Calculated properties

- orthorhombic NiBiTe (space group No. 31), Ni-site Co, 1 in every 8 substituted: r²SCAN lattice constant a 3.994 Å, lattice constant b 5.419 Å, lattice constant c 6.437 Å, mean distance from the doped site to its 6 nearest neighbours 2.610 Å, change in volume per atom -0.565 %
- rhombohedral Rb3K2CuSb2 (space group No. 166), Rb-site Ba (next to 3 Cu, 4 K, 4 Rb and 3 Sb), 1 in every 12 substituted: r²SCAN lattice constant a 6.065 Å, lattice constant c 28.62 Å, mean distance from the doped site to its 14 nearest neighbours 3.925 Å, change in volume per atom 0.629 %
- NaYCo4O8 (space group F-43m): GGA-PBEsol lattice constant a 8.331 Å
- trigonal Ta2NbB6 (space group No. 162), Ta-site Pb, 1 in every 6 substituted: r²SCAN lattice constant a 5.336 Å, lattice constant c 3.504 Å, mean distance from the doped site to its 12 nearest neighbours 2.581 Å, change in volume per atom 4.898 %